DFT results

| compound | space group | case | method | remark | result |
|---|---|---|---|---|---|
| monoclinic InGaZnO4 | P2/m, monoclinic | hafnium incorporated on the indium sublattice neighboring a zinc vacancy defect (HfIn–VZn), Ga and Zn ordered in rows, charge -1, on the In site with 6 O at 2.17 to 2.23 Å, atom: Hf with 7 O at 1.99 to 2.43 Å, part of the defect | PBEsol ΔSCF on r²SCAN geometries | such values missed their lab check, which had only other elements; the frozen core may make Hf's shifts 10 to 20% too large | Hf 4f core-level shift with respect to Hf_Ga in the +1 charge state -0.57 eV |
| monoclinic HfO2 | P2_1/c, monoclinic | interstitial lithium atom (Li_i), charge +1, atom: Hf with 7 O at 2.10 to 2.22 Å and 1 Li at 2.60 Å, 2.6 Å from the defect | r²SCAN ΔSCF | such values missed their lab check, which had only other elements; the frozen core may make Hf's shifts 10 to 20% too large | change in hafnium 4f binding energy from its perfect-crystal value 0.26 eV; initial-state component of the hafnium 4f XPS chemical shift, referenced to the defect-free host 0.27 eV; core-hole screening component of the hafnium 4f XPS chemical shift vs. the defect-free crystal -0.01 eV |
| amorphous HfO2 sandwiched between TiN(001) electrodes with 5.2 additional O atoms/nm² | - | Hf atom (bonded to 7 O at 2.07 to 2.24 Å and 1 N at 2.73 Å; bonded to the added O; 2.6 Å into the amorphous HfO2 from the electrode's outer plane) at interstitial O (1.8 Å into the amorphous HfO2 from the electrode's outer plane) in a stack | PBEsol ΔSCF on r²SCAN geometries | atoms' shifts narrowly missed their lab check; one small model of the interface; the stack has a lower, rebuilt form; includes a wider rearrangement of the stack; atoms move off their sites; the shift's zero is unsure by a few tenths of an eV; the frozen core made Hf's shifts 21% too large in test molecules | ΔEB(Hf 4f) relative to the mean EB 3 to 5.5 Å from the metal in amorphous HfO2 without the defect -0.26 eV; initial-state Hf 4f binding-energy shift with respect to the mean peak position 3–5.5 Å from the metal in amorphous HfO2 without the defect -0.13 eV; Hf 4f final-state shift relative to the mean line of defect-free amorphous HfO2 between 3 and 5.5 Å from the metal -0.13 eV |
| low quartz (SiO2) | - | hafnium incorporated on the silicon sublattice neighboring an oxygen self-interstitial (Hf_Si–O_i), charge 0, atom: Hf with 5 O at 1.92 to 2.14 Å, part of the defect | r²SCAN ΔSCF | such values missed their lab check, which had only other elements; the frozen core may make Hf's shifts 10 to 20% too large | Hf 4f core-level shift with respect to Hf_Si in the 0 charge state 0.15 eV; initial-state contribution to the Hf 4f core-level shift relative to substitutional Hf on the Si site in charge state 0 0.21 eV; final-state contribution to the Hf 4f core-level shift relative to Hf on the Si site in charge state 0 -0.06 eV |
| monoclinic HfO2(001) on amorphous SiO2 | - | Hf atom (bonded to 7 O at 2.00 to 2.22 Å; 2.6 Å from the defect's centre; 1.5 Å into the monoclinic HfO2 from the interface) at interstitial H (charge +1; 0.4 Å into the amorphous SiO2 from the interface) in a stack | r²SCAN ΔSCF on HSE06 geometries | atoms' shifts narrowly missed their lab check; one small model of the interface; the frozen core made Hf's shifts 21% too large in test molecules | Hf 4f core-level shift relative to the same atom in the defect-free structure 0.75 eV |
| HfO2/SiO2/Si(110) | - | Hf atom (bonded to 6 O at 1.96 to 2.17 Å; 1.4 Å into the amorphous HfO2 from the SiO2/HfO2 interface nearest the channel's lower face) in a stack | PBEsol ΔSCF on HSE06 geometries | atoms' shifts narrowly missed their lab check; one small model of the interface; a final state kept from drawing electrons into an empty level; the frozen core made Hf's shifts 21% too large in test molecules | ΔBE(Hf 4f) vs. the amorphous HfO2 interior mean 0.07 eV; initial-state Hf 4f CLS (vs. a-HfO2 interior average) -0.05 eV; ΔBE(Hf 4f) from final-state screening (vs. a-HfO2 interior average) 0.12 eV |
| monoclinic HfZrO4 | Pc, monoclinic | interstitial hydrogen atom (H_i), polar orthorhombic phase, Hf and Zr in alternate (001) planes, charge +1, atom: Hf with 7 O at 2.08 to 2.19 Å and 1 H at 2.46 Å, 2.5 Å from the defect | r²SCAN ΔSCF | such values missed their lab check, which had only other elements; the frozen core may make Hf's shifts 10 to 20% too large | change in hafnium 4f binding energy from its perfect-crystal value 0.25 eV; initial-state component of the hafnium 4f XPS chemical shift, referenced to the defect-free host 0.23 eV; core-hole screening component of the hafnium 4f XPS chemical shift vs. the defect-free crystal 0.02 eV |
| a-HfO2/1L-WSe2 heterostructure | - | Hf atom (bonded to 5 O at 2.00 to 2.08 Å and 1 Se at 3.15 Å; 1.6 Å into the amorphous HfO2 from the interface) in a stack | PBEsol ΔSCF on HSE06+D3(BJ) geometries | atoms' shifts narrowly missed their lab check; one small model of the interface; the frozen core made Hf's shifts 21% too large in test molecules | ΔBE(Hf 4f) vs. the amorphous HfO2 interior mean -0.17 eV; initial-state Hf 4f CLS (vs. a-HfO2 interior average) -0.08 eV; ΔBE(Hf 4f) from final-state screening (vs. a-HfO2 interior average) -0.09 eV |
| metal-insulator-metal stack (monoclinic HfO2(001), Ti3AlC(001) electrodes) | - | Hf atom (bonded to 5 O at 1.97 to 2.29 Å and 1 N at 2.75 Å; bonded to the added N; 2.7 Å into the monoclinic HfO2(001) from the electrode's outer plane) at interstitial N (0.4 Å outside the electrode's outer plane) in a stack | r²SCAN ΔSCF | atoms' shifts narrowly missed their lab check; one small model of the interface; the stack's own moments are left out; without the defect, a final state screened by an electron from the metal, up to 1 eV under the poorly screened one; a final state screened by an electron from the metal, up to 1 eV under the poorly screened one; the frozen core made Hf's shifts 21% too large in test molecules | Hf 4f core-level shift relative to the same atom in the defect-free structure 0.29 eV |
| bixbyite In2O3 | - | hafnium incorporated on the indium sublattice neighboring an oxygen self-interstitial (Hf_In–O_i), charge -1, on the In site with 6 O at 2.13 to 2.23 Å, atom: Hf with 7 O at 2.02 to 2.34 Å, part of the defect | PBEsol ΔSCF on r²SCAN geometries | such values missed their lab check, which had only other elements; the frozen core may make Hf's shifts 10 to 20% too large | Hf 4f core-level shift with respect to Hf_In in the +1 charge state -1.02 eV |
| amorphous HfO2 film on amorphous InGa3Zn2O8 | - | Hf atom (bonded to 7 O at 2.03 to 2.28 Å; 0.2 Å into the amorphous HfO2 from the interface) in a stack | HSE06 ΔSCF | atoms' shifts narrowly missed their lab check; one small model of the interface; the frozen core made Hf's shifts 21% too large in test molecules | ΔBE(Hf 4f) vs. the amorphous HfO2 interior mean -0.48 eV |
| α-Al2O3 | R-3c | Hf on Al's site, charge -1, atom: Hf with 6 O at 2.03 to 2.22 Å, part of the defect | r²SCAN ΔSCF | such values missed their lab check, which had only other elements; the frozen core may make Hf's shifts 10 to 20% too large | Hf 4f core-level shift with respect to Hf_Al in the +1 charge state -2.91 eV; initial-state contribution to the Hf 4f core-level shift relative to substitutional Hf on the Al site in charge state +1 -2.50 eV; final-state contribution to the Hf 4f core-level shift relative to Hf on the Al site in charge state +1 -0.41 eV |
| amorphous HfO2 between Ru(0001) electrodes | - | Hf atom (bonded to 5 O at 2.03 to 2.15 Å and 3 Ru at 3.05 to 3.57 Å; 2.8 Å into the amorphous HfO2 from the electrode's outer plane) in a stack | r²SCAN ΔSCF | atoms' shifts narrowly missed their lab check; one small model of the interface; the stack has a lower, rebuilt form; a final state screened by an electron from the metal, up to 1 eV under the poorly screened one; the shift's zero is unsure by a few tenths of an eV; the frozen core made Hf's shifts 21% too large in test molecules | ΔEB(Hf 4f) relative to the a-HfO2 average taken 3–5.5 Å from the metal electrode -0.34 eV |
| o-phase Hf0.5Zr0.5O2(100) on an amorphous SiO2 layer | - | Hf atom (bonded to 6 O at 2.05 to 2.28 Å and 1 Si at 2.99 Å; 2.0 Å from the defect's centre; 1.4 Å into the orthorhombic Hf0.5Zr0.5O2 from the interface) at an O vacancy (charge 0; 0.3 Å into the orthorhombic Hf0.5Zr0.5O2 from the interface) in a stack | PBEsol ΔSCF on HSE06 geometries | atoms' shifts narrowly missed their lab check; one small model of the interface; the alloy is an ordered stand-in; the frozen core made Hf's shifts 21% too large in test molecules | Hf 4f core-level shift relative to the same atom in the defect-free structure -0.12 eV; initial-state contribution to the Hf 4f core-level shift relative to the same atom without the defect 0.06 eV; final-state component of the Hf 4f CLS vs. the same atom in the defect-free cell -0.18 eV |
| Hf0.5Zr0.5O2/SiO2 on Si(001) | - | Hf atom (bonded to 6 O at 1.95 to 2.48 Å; 0.8 Å into the amorphous SiO2 from the SiO2/Hf0.5Zr0.5O2 interface nearest the channel's lower face) in a stack | r²SCAN ΔSCF on HSE06 geometries | atoms' shifts narrowly missed their lab check; one small model of the interface; a final state kept from drawing electrons into an empty level; the frozen core made Hf's shifts 21% too large in test molecules; includes this model's interface dipole | ΔBE(Hf 4f) vs. the amorphous Hf0.5Zr0.5O2 interior mean 0.57 eV |
| amorphous HfO2 film on amorphous InGaZnO4 | - | Hf atom (bonded to 6 O at 2.02 to 2.27 Å and 1 F at 2.19 Å; bonded to the added F; 2.2 Å into the amorphous HfO2 from the interface) at an O vacancy with added 2 F (charge +2; 0.9 Å into the amorphous HfO2 from the interface) in a stack | HSE06 ΔSCF | atoms' shifts narrowly missed their lab check; one small model of the interface; includes a wider rearrangement of the stack; atoms move off their sites; the frozen core made Hf's shifts 21% too large in test molecules | Hf 4f binding energy shift relative to the average inside the defect-free amorphous HfO2 0.28 eV |
| amorphous La2O3 on amorphous HfO2 | - | Hf atom (bonded to 8 O at 2.11 to 2.49 Å; 4.4 Å into the amorphous HfO2 from the interface) in a stack | PBEsol ΔSCF on HSE06 geometries | atoms' shifts narrowly missed their lab check; one small model of the interface; the frozen core made Hf's shifts 21% too large in test molecules | ΔBE(Hf 4f) vs. the amorphous HfO2 interior mean 0.27 eV; initial-state Hf 4f CLS (vs. a-HfO2 interior average) 0.32 eV; ΔBE(Hf 4f) from final-state screening (vs. a-HfO2 interior average) -0.05 eV |
| amorphous HfO2 film on amorphous InGaZn4O7 | - | Hf atom (bonded to 5 O at 2.02 to 2.17 Å and 1 H at 2.24 Å; bonded to the added H; 0.3 Å into the amorphous HfO2 from the interface) at an O vacancy with added 2 H (charge +2; 0.1 Å into the amorphous InGaZn4O7 from the interface) in a stack | HSE06 ΔSCF | atoms' shifts narrowly missed their lab check; one small model of the interface; includes a wider rearrangement of the stack; the frozen core made Hf's shifts 21% too large in test molecules | Hf 4f binding energy shift relative to the average inside the defect-free amorphous HfO2 0.44 eV |
| amorphous HfO2 on amorphous Al2O3 | - | Hf atom (bonded to 6 O at 1.99 to 2.71 Å; 3.6 Å from the defect's centre; 0.7 Å into the amorphous HfO2 from the interface) at an O vacancy (charge +2; 4.1 Å into the amorphous HfO2 from the interface) in a stack | r²SCAN ΔSCF on HSE06 geometries | atoms' shifts narrowly missed their lab check; one small model of the interface; the frozen core made Hf's shifts 21% too large in test molecules | Hf 4f core-level shift relative to the same atom in the defect-free structure 0.78 eV |
| HfO2 on GaAs(110) | - | Hf atom (bonded to 5 O at 1.97 to 2.24 Å and 1 As at 2.91 Å; 1.9 Å into the amorphous HfO2 from the interface) in a stack | PBEsol ΔSCF on HSE06 geometries | atoms' shifts narrowly missed their lab check; one small model of the interface; the frozen core made Hf's shifts 21% too large in test molecules | ΔBE(Hf 4f) vs. the amorphous HfO2 interior mean -0.16 eV; initial-state Hf 4f CLS (vs. a-HfO2 interior average) 0.17 eV; ΔBE(Hf 4f) from final-state screening (vs. a-HfO2 interior average) -0.33 eV |
| HfO2 on GaN(0001) | - | Hf atom (bonded to 7 O at 2.07 to 2.26 Å; 5.2 Å into the amorphous HfO2 from the interface at the N face (000-1) of GaN) in a stack | HSE06 ΔSCF | atoms' shifts narrowly missed their lab check; one small model of the interface; the frozen core made Hf's shifts 21% too large in test molecules | ΔBE(Hf 4f) vs. the amorphous HfO2 interior mean 0.13 eV |
| a-HfO2/1L-WS2 heterostructure | - | Hf atom (bonded to 6 O at 1.95 to 2.43 Å; 2.0 Å from the defect's centre; 2.2 Å into the amorphous HfO2 from the interface) at an O dangling bond (backed by two Hf) (charge -1; 1.2 Å into the amorphous HfO2 from the interface) in a stack | PBEsol ΔSCF on HSE06+D3(BJ) geometries | atoms' shifts narrowly missed their lab check; one small model of the interface; the frozen core made Hf's shifts 21% too large in test molecules | Hf 4f core-level shift relative to the same atom in the defect-free structure -0.51 eV; initial-state contribution to the Hf 4f core-level shift relative to the same atom without the defect -0.50 eV; final-state component of the Hf 4f CLS vs. the same atom in the defect-free cell -0.01 eV |
| HfO2 on In-terminated InP(001) | - | Hf atom (bonded to 7 O at 2.07 to 2.34 Å; 3.8 Å into the amorphous HfO2 from the interface) in a stack | r²SCAN ΔSCF on HSE06 geometries | atoms' shifts narrowly missed their lab check; one small model of the interface; the frozen core made Hf's shifts 21% too large in test molecules | ΔBE(Hf 4f) vs. the amorphous HfO2 interior mean 0.38 eV |